First-principles data

Within r2SCAN, tetragonal Rh₄Sc₃Ti in P4/mmm, tetragonal is found to have a states at the Fermi level of 0.65 per eV per atom.
monoclinic IrPt₅Ti₆ in C2/m, monoclinic was studied in r2SCAN, where its computed band gap with spin-orbit coupling equals 0.00 eV.
Within r²SCAN+rVV10, Cs4SrSn3Se9 in R3 is found to have a computed least direct gap of 2.11 eV and a computed band gap with spin-orbit coupling of 2.07 eV.
Within r2SCAN, Hf2WIn in P4/mmm is found to have an elastic constant (C11) of 228 GPa, an elastic constant (C12) of 109 GPa, an elastic constant (C13) of 106 GPa, an elastic constant (C33) of 171 GPa, an elastic constant (C44) of 81.0 GPa and an elastic constant (C66) of 88.2 GPa.